First-principles data

Mn3Pt (P63/mmc), +3% uniaxial strain along [1-100] by revPBE (remark: doubtful: it includes the strain energy of another functional's geometry) → energy relative to the unstrained cell -7.808 meV/atom
scandium aluminum gallium oxide Sc2AlGaO6 (#146), ε_biax = +2.4% in the (0001) plane, all other strains zero by GGA-PBEsol → energy relative to the unstrained cell 17.41 meV/atom, mean in-plane stress, positive in tension 11.40 GPa
Al5BN6 (#146), uniaxially strained by +2.4% along [0001], zero transverse strain by PET-MAD-S 1.6+D3(BJ) (machine-learned potential) → energy relative to the unstrained cell 6.275 meV/atom, uniaxial stress, positive in tension 8.831 GPa
pyrochlore In2Ge2O7, ε_biax = +1% in the (110) plane, all other strains zero by GGA-PBE → energy relative to the unstrained cell 2.906 meV/atom, mean in-plane stress, positive in tension 4.100 GPa
graphite (C) (#194), ε_biax = +1% in the (0001) plane, all other strains zero by DFT-LDA → energy relative to the unstrained cell 6.560 meV/atom, mean in-plane stress, positive in tension 12.57 GPa
SiGe (#166), ε_biax = +1.5% in the (0001) plane, all other strains zero by GFN1-xTB (tight binding) → energy relative to the unstrained cell 5.732 meV/atom, mean in-plane stress, positive in tension 2.532 GPa
trigonal Te (#154), +3.6% axial strain in the [0001] direction by PBE+D3(BJ) → energy relative to the unstrained cell 7.222 meV/atom, uniaxial stress, positive in tension 2.102 GPa
K2PdCl4 (P4/mmm), +1.5% biaxial strain in the (001) plane by rev-vdW-DF2 → energy relative to the unstrained cell 1.358 meV/atom, mean in-plane stress, positive in tension 0.495 GPa
HgZnSeTe (#160), -1% axial strain in the [11-20] direction by Stillinger-Weber (force field) → energy relative to the unstrained cell 0.494 meV/atom, uniaxial stress, positive in tension -0.604 GPa
CuPt-type Ga2AsSb, -3% axial strain in the [1-100] direction by MACE-MPA-0 (machine-learned potential) → energy relative to the unstrained cell 5.213 meV/atom, uniaxial stress, positive in tension -2.056 GPa
SnSi4Ge5 (#8), +1.5% axial strain in the [010] direction by GFN1-xTB (tight binding) → energy relative to the unstrained cell 1.504 meV/atom, uniaxial stress, positive in tension 1.350 GPa
thallium telluride Tl5Te3 (#140), +2% isotropic strain within the (100) plane by PET-OMat-S (machine-learned potential) → energy relative to the unstrained cell 3.363 meV/atom, mean in-plane stress, positive in tension 0.753 GPa
Sb2OS2, sheet, +2.4% uniaxial strain in its plane, at right angles to a shortest lattice vector by GGA-PBEsol → energy relative to the unstrained cell 1.732 meV/atom, uniaxial stress, positive in tension 0.576 N/m
In4Ga3P6As (#8), [010]–[100] shear strain: +3.38% by PET-OMat-S (machine-learned potential) → energy relative to the unstrained cell 3.970 meV/atom, shear stress 1.555 GPa
NaInO2 (R-3m), +0.8% biaxial strain in the (0001) plane by GGA-PBE → energy relative to the unstrained cell 1.130 meV/atom, mean in-plane stress, positive in tension 1.956 GPa
LaAgTi2O6 (P4/mmm), +3.6% biaxial strain in the (001) plane by MACE-MPA-0+D3(BJ) (machine-learned potential) → energy relative to the unstrained cell 28.61 meV/atom, mean in-plane stress, positive in tension 10.24 GPa
cubic double perovskite Sr2ZnMoO6, -2% axial strain in the [001] direction by DFT-LDA → energy relative to the unstrained cell 2.866 meV/atom, uniaxial stress, positive in tension -3.856 GPa
PbSnSeTe (P4/mmm), +3.6% biaxial strain in the (001) plane, other dimensions held by WC → energy relative to the unstrained cell 31.90 meV/atom, mean in-plane stress, positive in tension 4.189 GPa
indium aluminum nitride In7AlN8 (#6), -0.5% isotropic strain within the (001) plane by GFN1-xTB (tight binding) → energy relative to the unstrained cell 0.361 meV/atom, mean in-plane stress, positive in tension -0.704 GPa
LaCuOSe (#129), -1.6% isotropic strain within the (001) plane by GGA-PBEsol → energy relative to the unstrained cell 4.659 meV/atom, mean in-plane stress, positive in tension -2.632 GPa
gallium aluminum nitride GaAl3N4 (#8), ε_biax = +2.4% in the (001) plane, all other strains zero by PET-OMat-S+D3(BJ) (machine-learned potential) → energy relative to the unstrained cell 17.13 meV/atom, mean in-plane stress, positive in tension 10.16 GPa
wurtzite InAs, +0.5% isotropic strain within the (11-20) plane by PET-OMat-S (machine-learned potential) → energy relative to the unstrained cell 0.475 meV/atom, mean in-plane stress, positive in tension 0.488 GPa
cobalt bismuth telluride CoBiTe (#10), +2.4% axial strain in the [100] direction by PET-MAD-S 1.6 (machine-learned potential) → energy relative to the unstrained cell 3.319 meV/atom, uniaxial stress, positive in tension 1.938 GPa
zirconium selenide ZrSe2 (#164), uniaxially strained by -4.5% along [11-20], zero transverse strain by PBE+D3(BJ) → energy relative to the unstrained cell 18.10 meV/atom, uniaxial stress, positive in tension -5.295 GPa